HfPtSi (F4̄3m, No. 216) was studied in GW (G₀W₀@PBE), where its calculated direct band gap equals 2.436 eV.
In₂ClI (Amm2, No. 38) was studied in LDA, where its calculated direct band gap equals 1.155 eV.